Calculated properties

r2SCAN ΔSCF on r2SCAN+rVV10 geometries predicts that a surface Ge atom (bonded to 3 Ge, and to Si of the adsorbate; 0.5 Å below the adsorbate-free surface's top heavy atom) beside the adsorbed product of the step SiH(NMe2)3 → SiH(NMe2)2* + NMe2* on clean Ge(100)-p(2×2) surface with asymmetric dimers (coverage = 0.78/nm2) (remark: its lab check passed, but had no case like this; a 3p hole stands in for the 3d one; the product may have lower forms) has a Ge 3d5/2 binding energy (referenced to the vacuum level of the adsorbate-free surface, calibrated to one measured line) of 33.89 eV, a Ge 3d5/2 binding energy shift relative to the substrate peak of 0.10 eV, a Ge 3d5/2 XPS shift due to initial-state effects, measured from the substrate's own peak of 0.02 eV and a final-state contribution to the Ge 3d5/2 core-level shift relative to the substrate peak of 0.08 eV.